Calculated properties

In experiments on BAs (cubic, F-43m), the thermal conductivity is 1300 W/(m K). In experiments on BAs (zincblende, F-43m), the thermal conductivity is 1300 W/(m K) (single crystal, 298 K, nearly defect-free) and the thermal conductivity is 1180 W/(m K) (single crystal, 298 K, isotopically pure 11B, highest of many spots, time-domain thermoreflectance).
Task: estimate the PET-MAD-S 1.6 (machine-learned potential) result for wurtzite BAs [P63mc].
Answer: mean lattice thermal conductivity at 300 K 961.2 W/(m K), lattice thermal conductivity across the c axis at 300 K 1014 W/(m K), lattice thermal conductivity along the c axis at 300 K 855.3 W/(m K) and mean lattice thermal conductivity at 300 K with a single isotope of each element 1087 W/(m K)

In the lab, GaN (phase not stated) at ambient pressure shows a thermal conductivity of 2.3 W/(cm K), or 230 W/(m K) (single crystal, 298 K, freestanding, 200 um thick, steady-state four-probe).
Task: estimate the PET-OMat-S (machine-learned potential) result for beta-GaN (at 12 GPa).
Answer: mean lattice thermal conductivity at 300 K 277.7 W/(m K) and mean lattice thermal conductivity at 300 K with a single isotope of each element 378.2 W/(m K)

Experimentally, TiCaO3 (Pnma) has a thermal conductivity of 0.0439 W/(cm K) (335.2 K).
Task: estimate the r²SCAN result for TiCaO3 [#161].
Answer: mean lattice thermal conductivity at 300 K 4.606 W/(m K), lattice thermal conductivity across the c axis at 300 K 4.344 W/(m K), lattice thermal conductivity along the c axis at 300 K 5.131 W/(m K) and mean lattice thermal conductivity at 300 K with a single isotope of each element 4.621 W/(m K)

Q: What does r²SCAN give for rock-salt MgTe?
A: The mean lattice thermal conductivity at 300 K is 4.942 W/(m K) and the mean lattice thermal conductivity at 300 K with a single isotope of each element is 5.026 W/(m K).

Task: estimate the PET-OMAD-S (machine-learned potential) result for Cd4CsAs3 [#123].
Answer: mean lattice thermal conductivity at 300 K 0.653 W/(m K), lattice thermal conductivity across the c axis at 300 K 0.827 W/(m K), lattice thermal conductivity along the c axis at 300 K 0.305 W/(m K) and mean lattice thermal conductivity at 300 K with a single isotope of each element 0.654 W/(m K)

Q: What does PET-OMAD-S (machine-learned potential) give for Zn5CdO6 [#25]?
A: The mean lattice thermal conductivity at 300 K is 14.31 W/(m K) and the mean lattice thermal conductivity at 300 K with a single isotope of each element is 15.21 W/(m K).

Experiment gives CdSnAs2 (I-42d) a thermal conductivity of 4 W/(m K) (298 K) and a thermal conductivity of 4 W/(m K) (chalcopyrite, 300 K).
Q: What does PET-OMAD-S (machine-learned potential) give for chalcopyrite CdSnAs2 [I-42d]?
A: The mean lattice thermal conductivity at 300 K is 8.622 W/(m K), the lattice thermal conductivity across the c axis at 300 K is 8.635 W/(m K), the lattice thermal conductivity along the c axis at 300 K is 8.596 W/(m K) and the mean lattice thermal conductivity at 300 K with a single isotope of each element is 8.792 W/(m K).

Task: estimate the PET-OMAD-S (machine-learned potential) result for ordered In0.5Ga0.5P [#115] (3 + 3 superlattice).
Answer: mean lattice thermal conductivity at 300 K 27.13 W/(m K), lattice thermal conductivity across the c axis at 300 K 30.80 W/(m K), lattice thermal conductivity along the c axis at 300 K 19.79 W/(m K) and mean lattice thermal conductivity at 300 K with a single isotope of each element 27.79 W/(m K)